Simulation summary

We ran HSE06 on r2SCAN geometries on an O atom (bonded to 3 In and 1 Zn at 1.96 to 2.27 Å) in InGaZnO4 (amorphous, low density, 4.75 g/cm³) (sample 8, generated by quenching, no defect introduced) (remark: such values missed their lab check; a learned potential made the glass) and found that its C_Q(¹⁷O) is 2.69 MHz.